Computed values

bare Ru(0001) versus methylated amorphous SiO2 (a model of SiOCH), with 2.8 Si-CH3 and 1.4 OH per nm², initial uptake of RuO4 after the inhibitor CF3COOH (100 Pa; a layer with a one-molecule gap in each cell wherever it stays), precursor at 10 Pa; transition-state theory on optB88-vdW//r2SCAN+rVV10 (no better than guessing on published processes) (remark: r2SCAN+rVV10 missed its lab check on sticking probabilities; first steps on ideal surfaces, not a film's selectivity; one patch of a glass that a learned potential made; the slab may have a lower form; this approach missed its lab check on selectivity); base-10 logarithm of the uptake rate on Ru(0001) relative to SiOCH at 150 °C -0.3